First-principles data

| crystal | symmetry | case | method | remark | surface energy σ [J m⁻²] |
|---|---|---|---|---|---|
| La2NiSb | Pnma | (010) surface, 6.7 Å film | HSE06 | doubtful: it includes the strain energy of another functional's geometry | 1.04 |
| ordered Sc$_{0.4}$In$_{0.2}$Ga$_{0.4}$N | C2/m | (100) slab, 10.4 Å thick film | r²SCAN | - | 1.61 |
| CsCl-type NpTe | - | (110) slab, 10.4 Å thick film | r²SCAN | doubtful: it includes the strain energy of another functional's geometry | 0.35 |
| Y$_{3}$NiGa$_{3}$Sn$_{2}$ | P-62m | (10-10) slab, 12.4 Å thick film | r²SCAN | - | 0.84 |
| La$_{3}$Pd$_{3}$Ge | Imm2 | (010) slab, 8.6 Å thick film | r2SCAN+SOC | doubtful: it includes the strain energy of another functional's geometry | 1.09 |
| Y$_{2}$Sc$_{3}$ | I4/mmm | (110) slab, 7.1 Å thick film | PBEsol | - | 1.15 |
| BaAgSbSe$_{3}$ | P2$_{1}$/m | (110) slab, 11.3 Å thick film | optB86b-vdW | doubtful: it includes the strain energy of another functional's geometry | 0.56 |
| Co$_{4}$Ga$_{3}$Ge | P4/mmm | (110) slab, 6.0 Å thick film | HSE06 | doubtful: it includes the strain energy of another functional's geometry | 0.87 |
| Zr$_{6}$Ru$_{5}$Pd | Immm | (001) slab, 6.9 Å thick film | HSE06 | doubtful: it includes the strain energy of another functional's geometry | 2.29 |
| MgZnGa | C2/m | (110) slab, 11.1 Å thick film | r2SCAN+SOC | doubtful: it includes the strain energy of another functional's geometry | 1.02 |
| CaV$_{2}$O$_{6}$ | C2/c | (001) slab, 11.1 Å thick film | CHGNet 0.3.0 (machine-learned potential) | - | 0.40 |
| TaNiGe | Pnma | (010) surface, 5.6 Å film | PET-OMat-S (machine-learned potential) | - | 2.19 |
| MgAgCu2 | I-4m2 | (100) surface, 5.8 Å film | EAM (force field) | - | 0.98 |
| ordered PbS$_{0.4}$Se$_{0.2}$Te$_{0.4}$ | Imm2 | (010) slab, 6.2 Å thick film | HSE06 | - | 0.08 |
| Mn2FePdNi2 | P4mm | (110) surface, 3.9 Å film | SevenNet-0 (machine-learned potential) | - | 1.30 |
| SrLaCo | Cmcm | (100) slab, 7.8 Å thick film | PET-OMat-S (machine-learned potential) | - | 0.43 |
| Sc$_{4}$SnBiN$_{2}$ | P-6m2 | (11-20) slab, 5.0 Å thick film | PBEsol | - | 1.45 |
| Nb2W2Mo | Fmm2 | (110) surface, 7.8 Å film | PET-OMat-S (machine-learned potential) | - | 2.88 |
| Sc$_{5}$Ir$_{4}$In | P4/mmm | (110) slab, 6.6 Å thick film | r²SCAN | - | 1.75 |
| U$_{2}$SbN$_{2}$ | I4/mmm | (101) slab, 7.3 Å thick film | r²SCAN | doubtful: it includes the strain energy of another functional's geometry | 1.24 |
| MgRhSi$_{2}$ | Cmcm | (010) slab, 4.5 Å thick film | r2SCAN+D3(BJ)-ATM | - | 1.52 |
| ZrCoPt$_{2}$ | I4/mmm | (100) slab, 7.8 Å thick film | SevenNet-l3i5 (machine-learned potential) | - | 1.93 |
| CdHg4SeTe4 | Imm2 | (010) surface, 6.8 Å film | PBEsol | - | 0.22 |
| Ti$_{2}$IrRh | Cmcm | (001) slab, 8.5 Å thick film | r2SCAN+D3(BJ)-ATM | doubtful: it includes the strain energy of another functional's geometry | 2.58 |